Boron substituting for phosphorus (B_P) in 3C-GaP (charge -2, no free-carrier scattering, 1e20 defects/cm³) was studied in HSE06 (partly with r²SCAN force constants) + T-matrix and Boltzmann transport (remark: the same calculation in r2SCAN missed its lab check on dopants that give free carriers; the defect's scattering is probably a little low), where its average phonon-defect scattering rate at 0.5 THz due to force-constant changes only equals 0.00062 ns⁻¹, its average phonon-defect scattering rate at 1 THz due to force-constant changes only equals 0.018 ns⁻¹, its average phonon-defect scattering rate at 1.5 THz due to force-constant changes only equals 0.13 ns⁻¹, its average phonon-defect scattering rate at 2 THz due to force-constant changes only equals 1.1 ns⁻¹ and its average phonon-defect scattering rate at 3 THz due to force-constant changes only equals 23 ns⁻¹.
Lithium at an interstitial site (Li_i) in cubic BN (charge +1, no free-carrier scattering, 1e20 defects/cm³) was studied in r²SCAN + T-matrix and Boltzmann transport (remark: this method missed its lab check on dopants that give free carriers; the defect's scattering is probably a little low), where its average phonon-defect scattering rate at 3 THz due to force-constant changes only equals 0.031 ns⁻¹, its average phonon-defect scattering rate at 4 THz due to force-constant changes only equals 0.10 ns⁻¹, its average phonon-defect scattering rate at 6 THz due to force-constant changes only equals 0.55 ns⁻¹, its average phonon-defect scattering rate at 8 THz due to force-constant changes only equals 1.8 ns⁻¹, its average phonon-defect scattering rate at 12 THz due to force-constant changes only equals 8.9 ns⁻¹ and its average phonon-defect scattering rate at 16 THz due to force-constant changes only equals 34 ns⁻¹.
Titanium substituting for boron (Ti_B) in cubic BAs (neutral, 1 unpaired electron, Ti relaxed off the site, like an interstitial beside a vacancy, 1e20 defects/cm³) was studied in r²SCAN + T-matrix and Boltzmann transport (remark: this method missed its lab check; leaves out scattering by the defect's spin or reorientation; rough, as its electronic state depends on the k-points), where its average phonon-defect scattering rate at 1.5 THz due to force-constant changes only equals 2.8 ns⁻¹, its average phonon-defect scattering rate at 2 THz due to force-constant changes only equals 18 ns⁻¹, its average phonon-defect scattering rate at 3 THz due to force-constant changes only equals 210 ns⁻¹, its average phonon-defect scattering rate at 4 THz due to force-constant changes only equals 150 ns⁻¹, its average phonon-defect scattering rate at 6 THz due to force-constant changes only equals 150 ns⁻¹ and its average phonon-defect scattering rate at 8 THz due to force-constant changes only equals 120 ns⁻¹.
Magnesium substituting for germanium (Mg_Ge) in zinc blende GeSi (space group F-43m) (ordered model, charge -2, no free-carrier scattering, 1e20 defects/cm³) was studied in r²SCAN + T-matrix and Boltzmann transport (remark: this method missed its lab check on dopants that give free carriers; the change in the bonds probably reaches beyond the atoms calculated; the real, disordered material conducts heat much less well), where its average phonon-defect scattering rate at 0.5 THz due to force-constant changes only equals 0.027 ns⁻¹, its average phonon-defect scattering rate at 1 THz due to force-constant changes only equals 0.47 ns⁻¹, its average phonon-defect scattering rate at 1.5 THz due to force-constant changes only equals 3.2 ns⁻¹, its average phonon-defect scattering rate at 2 THz due to force-constant changes only equals 39 ns⁻¹, its average phonon-defect scattering rate at 3 THz due to force-constant changes only equals 120 ns⁻¹ and its average phonon-defect scattering rate at 4 THz due to force-constant changes only equals 76 ns⁻¹.
Within r²SCAN + T-matrix and Boltzmann transport, lead substituting for indium (Pb_In) in zinc blende InP (charge +1, no free-carrier scattering, 1e20 defects/cm³) (remark: this method missed its lab check on dopants that give free carriers; the defect's scattering is probably a little low) is found to have an average phonon-defect scattering rate at 0.5 THz due to force-constant changes only of 0.0026 ns⁻¹, an average phonon-defect scattering rate at 1 THz due to force-constant changes only of 0.060 ns⁻¹, an average phonon-defect scattering rate at 1.5 THz due to force-constant changes only of 0.89 ns⁻¹, an average phonon-defect scattering rate at 2 THz due to force-constant changes only of 12 ns⁻¹ and an average phonon-defect scattering rate at 3 THz due to force-constant changes only of 4.9 ns⁻¹.
Cobalt at an interstitial site (Co_i) in diamond (C) (charge -1, no free-carrier scattering, 1e20 defects/cm³) was studied in PBEsol (partly with r²SCAN force constants) + T-matrix and Boltzmann transport (remark: the same calculation in r2SCAN missed its lab check on dopants that give free carriers; from a small supercell, whose images affect the defect strongly), where its average phonon-defect scattering rate at 4 THz due to force-constant changes only equals 5.3 ns⁻¹, its average phonon-defect scattering rate at 6 THz due to force-constant changes only equals 52 ns⁻¹, its average phonon-defect scattering rate at 8 THz due to force-constant changes only equals 380 ns⁻¹, its average phonon-defect scattering rate at 12 THz due to force-constant changes only equals 240 ns⁻¹, its average phonon-defect scattering rate at 16 THz due to force-constant changes only equals 210 ns⁻¹ and its average phonon-defect scattering rate at 24 THz due to force-constant changes only equals 180 ns⁻¹.
Within r²SCAN + T-matrix and Boltzmann transport, N on O's site in rutile SnO2 (space group P42/mnm) (charge -1, no free-carrier scattering, 1e20 defects/cm³) (remark: this method missed its lab check on dopants that give free carriers; the defect's scattering is probably a little low) is found to have an average phonon-defect scattering rate at 1.5 THz due to force-constant changes only of 0.072 ns⁻¹, an average phonon-defect scattering rate at 2 THz due to force-constant changes only of 0.28 ns⁻¹, an average phonon-defect scattering rate at 3 THz due to force-constant changes only of 6.6 ns⁻¹, an average phonon-defect scattering rate at 4 THz due to force-constant changes only of 16 ns⁻¹, an average phonon-defect scattering rate at 6 THz due to force-constant changes only of 25 ns⁻¹ and an average phonon-defect scattering rate at 8 THz due to force-constant changes only of 29 ns⁻¹.
Within r²SCAN + T-matrix and Boltzmann transport, carbon substituting for oxygen (C_O) in cubic MgO (space group Fm-3m) (charge +4, C relaxed off the site, like an interstitial beside a vacancy, no free-carrier scattering, 1e20 defects/cm³) (remark: this method missed its lab check on dopants that give free carriers; the defect's scattering is probably a little low) is found to have an average phonon-defect scattering rate at 2 THz due to force-constant changes only of 12 ns⁻¹, an average phonon-defect scattering rate at 3 THz due to force-constant changes only of 52 ns⁻¹, an average phonon-defect scattering rate at 4 THz due to force-constant changes only of 180 ns⁻¹, an average phonon-defect scattering rate at 6 THz due to force-constant changes only of 240 ns⁻¹, an average phonon-defect scattering rate at 8 THz due to force-constant changes only of 320 ns⁻¹ and an average phonon-defect scattering rate at 12 THz due to force-constant changes only of 330 ns⁻¹.
A substitutional rhenium impurity (Re_Si) in diamond cubic Si (charge -1, no free-carrier scattering, 1e20 defects/cm³) was studied in r²SCAN + T-matrix and Boltzmann transport (remark: this method missed its lab check on dopants that give free carriers), where its average phonon-defect scattering rate at 1 THz due to force-constant changes only equals 0.027 ns⁻¹, its average phonon-defect scattering rate at 1.5 THz due to force-constant changes only equals 0.14 ns⁻¹, its average phonon-defect scattering rate at 2 THz due to force-constant changes only equals 0.50 ns⁻¹, its average phonon-defect scattering rate at 3 THz due to force-constant changes only equals 5.4 ns⁻¹, its average phonon-defect scattering rate at 4 THz due to force-constant changes only equals 51 ns⁻¹ and its average phonon-defect scattering rate at 6 THz due to force-constant changes only equals 41 ns⁻¹.
Within PBEsol (partly with r²SCAN force constants) + T-matrix and Boltzmann transport, cadmium substituting for zinc (Cd_Zn) in zinc blende ZnTe (neutral, 1e20 defects/cm³) (remark: the same calculation in r2SCAN missed its lab check; a lower structure may have been missed; this charge state may not be the stable one) is found to have an average phonon-defect scattering rate at 0.5 THz due to force-constant changes only of 0.016 ns⁻¹, an average phonon-defect scattering rate at 1 THz due to force-constant changes only of 0.88 ns⁻¹, an average phonon-defect scattering rate at 1.5 THz due to force-constant changes only of 22 ns⁻¹ and an average phonon-defect scattering rate at 2 THz due to force-constant changes only of 9.1 ns⁻¹.
Arsenic substituting for germanium (As_Ge) in argutite (GeO2) (charge +1, no free-carrier scattering, 1e20 defects/cm³) was studied in HSE06 (partly with r²SCAN force constants) + T-matrix and Boltzmann transport (remark: the same calculation in r2SCAN missed its lab check on dopants that give free carriers; the defect's scattering is probably a little low; the change in the bonds probably reaches beyond the atoms calculated), where its average phonon-defect scattering rate at 1.5 THz due to force-constant changes only equals 0.037 ns⁻¹, its average phonon-defect scattering rate at 2 THz due to force-constant changes only equals 0.12 ns⁻¹, its average phonon-defect scattering rate at 3 THz due to force-constant changes only equals 0.81 ns⁻¹, its average phonon-defect scattering rate at 4 THz due to force-constant changes only equals 3.6 ns⁻¹, its average phonon-defect scattering rate at 6 THz due to force-constant changes only equals 19 ns⁻¹ and its average phonon-defect scattering rate at 8 THz due to force-constant changes only equals 26 ns⁻¹.
Ruthenium substituting for silicon (Ru_Si) in 3C-SiC (space group F-43m) (neutral, 1e20 defects/cm³) was studied in PBEsol (partly with r²SCAN force constants) + T-matrix and Boltzmann transport (remark: the same calculation in r2SCAN missed its lab check; from a small supercell, whose images affect the defect strongly), where its average phonon-defect scattering rate at 2 THz due to force-constant changes only equals 0.043 ns⁻¹, its average phonon-defect scattering rate at 3 THz due to force-constant changes only equals 0.26 ns⁻¹, its average phonon-defect scattering rate at 4 THz due to force-constant changes only equals 1.1 ns⁻¹, its average phonon-defect scattering rate at 6 THz due to force-constant changes only equals 35 ns⁻¹, its average phonon-defect scattering rate at 8 THz due to force-constant changes only equals 110 ns⁻¹ and its average phonon-defect scattering rate at 12 THz due to force-constant changes only equals 58 ns⁻¹.
Indium substituting for aluminum (In_Al) in zinc blende AlAs (neutral, 1e20 defects/cm³) was studied in PBEsol (partly with r²SCAN force constants) + T-matrix and Boltzmann transport (remark: the same calculation in r2SCAN missed its lab check), where its average phonon-defect scattering rate at 0.5 THz due to force-constant changes only equals 0.0011 ns⁻¹, its average phonon-defect scattering rate at 1 THz due to force-constant changes only equals 0.025 ns⁻¹, its average phonon-defect scattering rate at 1.5 THz due to force-constant changes only equals 0.30 ns⁻¹, its average phonon-defect scattering rate at 2 THz due to force-constant changes only equals 5.8 ns⁻¹, its average phonon-defect scattering rate at 3 THz due to force-constant changes only equals 17 ns⁻¹ and its average phonon-defect scattering rate at 4 THz due to force-constant changes only equals 13 ns⁻¹.
Within HSE06 (partly with r²SCAN force constants) + T-matrix and Boltzmann transport, Nb on Ga's site in beta-Ga2O3 (space group C2/m) (octahedral Ga site, charge +2, no free-carrier scattering, 1e20 defects/cm³) (remark: the same calculation in r2SCAN missed its lab check on dopants that give free carriers; the defect's scattering is probably a little low) is found to have an average phonon-defect scattering rate at 1.5 THz due to force-constant changes only of 5.4 ns⁻¹, an average phonon-defect scattering rate at 2 THz due to force-constant changes only of 28 ns⁻¹, an average phonon-defect scattering rate at 3 THz due to force-constant changes only of 140 ns⁻¹, an average phonon-defect scattering rate at 4 THz due to force-constant changes only of 96 ns⁻¹ and an average phonon-defect scattering rate at 6 THz due to force-constant changes only of 77 ns⁻¹.
Within HSE06 (partly with r²SCAN force constants) + T-matrix and Boltzmann transport, iron at an interstitial site (Fe_i) in alpha-Al2O3 (space group R-3c) (charge +2, no free-carrier scattering, 1e20 defects/cm³) (remark: the same calculation in r2SCAN missed its lab check on dopants that give free carriers; the defect's scattering is probably a little low) is found to have an average phonon-defect scattering rate at 2 THz due to force-constant changes only of 0.83 ns⁻¹, an average phonon-defect scattering rate at 3 THz due to force-constant changes only of 4.3 ns⁻¹, an average phonon-defect scattering rate at 4 THz due to force-constant changes only of 14 ns⁻¹, an average phonon-defect scattering rate at 6 THz due to force-constant changes only of 100 ns⁻¹, an average phonon-defect scattering rate at 8 THz due to force-constant changes only of 170 ns⁻¹ and an average phonon-defect scattering rate at 12 THz due to force-constant changes only of 190 ns⁻¹.
Silicon at an interstitial site (Si_i) in cubic BP (charge +2, no free-carrier scattering, 1e20 defects/cm³) was studied in PBEsol (partly with r²SCAN force constants) + T-matrix and Boltzmann transport (remark: the same calculation in r2SCAN missed its lab check on dopants that give free carriers; from a small supercell, whose images affect the defect strongly; the force constants are rough), where its average phonon-defect scattering rate at 1.5 THz due to force-constant changes only equals 0.080 ns⁻¹, its average phonon-defect scattering rate at 2 THz due to force-constant changes only equals 0.26 ns⁻¹, its average phonon-defect scattering rate at 3 THz due to force-constant changes only equals 1.5 ns⁻¹, its average phonon-defect scattering rate at 4 THz due to force-constant changes only equals 5.6 ns⁻¹, its average phonon-defect scattering rate at 6 THz due to force-constant changes only equals 63 ns⁻¹ and its average phonon-defect scattering rate at 8 THz due to force-constant changes only equals 120 ns⁻¹.
Oxygen at an interstitial site (O_i) in wurtzite GaN (space group P63mc) (charge +1, 1 unpaired electron, no free-carrier scattering, 1e20 defects/cm³) was studied in r²SCAN + T-matrix and Boltzmann transport (remark: this method missed its lab check on dopants that give free carriers; the defect's scattering is probably a little low; leaves out scattering by the defect's spin or reorientation), where its average phonon-defect scattering rate at 1 THz due to force-constant changes only equals 0.048 ns⁻¹, its average phonon-defect scattering rate at 1.5 THz due to force-constant changes only equals 0.28 ns⁻¹, its average phonon-defect scattering rate at 2 THz due to force-constant changes only equals 1.1 ns⁻¹, its average phonon-defect scattering rate at 3 THz due to force-constant changes only equals 13 ns⁻¹, its average phonon-defect scattering rate at 4 THz due to force-constant changes only equals 62 ns⁻¹ and its average phonon-defect scattering rate at 6 THz due to force-constant changes only equals 38 ns⁻¹.
Within PBEsol (partly with r²SCAN force constants) + T-matrix and Boltzmann transport, tin substituting for gallium (Sn_Ga) in rhombohedral ZnInGaO4 (space group R3m) (ordered model, charge +1, no free-carrier scattering, 1e20 defects/cm³) (remark: the same calculation in r2SCAN missed its lab check on dopants that give free carriers; the defect's scattering is probably a little low; the real, disordered material conducts heat much less well) is found to have an average phonon-defect scattering rate at 0.5 THz due to force-constant changes only of 0.0032 ns⁻¹, an average phonon-defect scattering rate at 1 THz due to force-constant changes only of 0.049 ns⁻¹, an average phonon-defect scattering rate at 1.5 THz due to force-constant changes only of 0.26 ns⁻¹, an average phonon-defect scattering rate at 2 THz due to force-constant changes only of 0.96 ns⁻¹, an average phonon-defect scattering rate at 3 THz due to force-constant changes only of 15 ns⁻¹ and an average phonon-defect scattering rate at 4 THz due to force-constant changes only of 13 ns⁻¹.
Nickel at an interstitial site (Ni_i) in wurtzite AlN (space group P63mc) (neutral, 1e20 defects/cm³) was studied in r²SCAN + T-matrix and Boltzmann transport (remark: this method missed its lab check), where its average phonon-defect scattering rate at 2 THz due to force-constant changes only equals 0.12 ns⁻¹, its average phonon-defect scattering rate at 3 THz due to force-constant changes only equals 0.70 ns⁻¹, its average phonon-defect scattering rate at 4 THz due to force-constant changes only equals 2.7 ns⁻¹, its average phonon-defect scattering rate at 6 THz due to force-constant changes only equals 22 ns⁻¹, its average phonon-defect scattering rate at 8 THz due to force-constant changes only equals 100 ns⁻¹ and its average phonon-defect scattering rate at 12 THz due to force-constant changes only equals 160 ns⁻¹.
Within HSE06 (partly with r²SCAN force constants) + T-matrix and Boltzmann transport, vanadium substituting for zinc in wurtzite ZnO (space group P63mc) (charge +3, no free-carrier scattering, 1e20 defects/cm³) (remark: the same calculation in r2SCAN missed its lab check on dopants that give free carriers; the defect's scattering is probably a little low) is found to have an average phonon-defect scattering rate at 1.5 THz due to force-constant changes only of 6.3 ns⁻¹, an average phonon-defect scattering rate at 2 THz due to force-constant changes only of 31 ns⁻¹, an average phonon-defect scattering rate at 3 THz due to force-constant changes only of 140 ns⁻¹ and an average phonon-defect scattering rate at 4 THz due to force-constant changes only of 130 ns⁻¹.
Within HSE06 (partly with r²SCAN force constants) + T-matrix and Boltzmann transport, chlorine substituting for arsenic (Cl_As) in zinc blende GaAs (charge +2, no free-carrier scattering, 1e20 defects/cm³) (remark: the same calculation in r2SCAN missed its lab check on dopants that give free carriers; the defect's scattering is probably a little low; rough, as a distortion around the defect is nearly unstable) is found to have an average phonon-defect scattering rate at 0.5 THz due to force-constant changes only of 0.31 ns⁻¹, an average phonon-defect scattering rate at 1 THz due to force-constant changes only of 17 ns⁻¹, an average phonon-defect scattering rate at 1.5 THz due to force-constant changes only of 56 ns⁻¹, an average phonon-defect scattering rate at 2 THz due to force-constant changes only of 20 ns⁻¹, an average phonon-defect scattering rate at 3 THz due to force-constant changes only of 30 ns⁻¹ and an average phonon-defect scattering rate at 4 THz due to force-constant changes only of 130 ns⁻¹.
Phosphorus substituting for oxygen (P_O) in wurtzite BeO (charge -1, no free-carrier scattering, 1e20 defects/cm³) was studied in PBEsol (partly with r²SCAN force constants) + T-matrix and Boltzmann transport (remark: the same calculation in r2SCAN missed its lab check on dopants that give free carriers; the defect's scattering is probably a little low; the change in the bonds probably reaches beyond the atoms calculated), where its average phonon-defect scattering rate at 3 THz due to force-constant changes only equals 0.81 ns⁻¹, its average phonon-defect scattering rate at 4 THz due to force-constant changes only equals 3.0 ns⁻¹, its average phonon-defect scattering rate at 6 THz due to force-constant changes only equals 25 ns⁻¹, its average phonon-defect scattering rate at 8 THz due to force-constant changes only equals 110 ns⁻¹, its average phonon-defect scattering rate at 12 THz due to force-constant changes only equals 110 ns⁻¹ and its average phonon-defect scattering rate at 16 THz due to force-constant changes only equals 91 ns⁻¹.
Interstitial H in diamond-cubic Ge (space group Fd-3m) (charge +1, no free-carrier scattering, 1e20 defects/cm³) was studied in PBEsol (partly with r²SCAN force constants) + T-matrix and Boltzmann transport (remark: the same calculation in r2SCAN missed its lab check on dopants that give free carriers; the host's gap nearly or wholly closes in this functional; rough, as an atom is too loosely held to be harmonic), where its average phonon-defect scattering rate at 0.5 THz due to force-constant changes only equals 0.0046 ns⁻¹, its average phonon-defect scattering rate at 1 THz due to force-constant changes only equals 0.094 ns⁻¹, its average phonon-defect scattering rate at 1.5 THz due to force-constant changes only equals 17 ns⁻¹, its average phonon-defect scattering rate at 2 THz due to force-constant changes only equals 36 ns⁻¹, its average phonon-defect scattering rate at 3 THz due to force-constant changes only equals 16 ns⁻¹ and its average phonon-defect scattering rate at 4 THz due to force-constant changes only equals 2.5 ns⁻¹.
Within r²SCAN + T-matrix and Boltzmann transport, silicon substituting for arsenic (Si_As) in cubic InAs (space group F-43m) (charge -1, no free-carrier scattering, 1e20 defects/cm³) (remark: this method missed its lab check on dopants that give free carriers; the defect's scattering is probably a little low; the host's gap nearly or wholly closes in this functional) is found to have an average phonon-defect scattering rate at 0.5 THz due to force-constant changes only of 0.0050 ns⁻¹, an average phonon-defect scattering rate at 1 THz due to force-constant changes only of 0.26 ns⁻¹, an average phonon-defect scattering rate at 1.5 THz due to force-constant changes only of 12 ns⁻¹ and an average phonon-defect scattering rate at 2 THz due to force-constant changes only of 4.9 ns⁻¹.